{"compound": "Tl2Cu2Cl3Br3", "space_group": "Cm", "method": "DFT (PBEsol)", "volume per atom [Å³/atom]": 24.5}